Calculated properties

Formula & Method & Remark & 0 K thermochemical limit for the reaction [eV] \\
\hline
electron-impact cracking of HfF4(CO) gas to HfF4⁺ + CO + 2e⁻ & r²SCAN-D4//ωB97X-D3(BJ) & not checked against measurements & 14.04 \\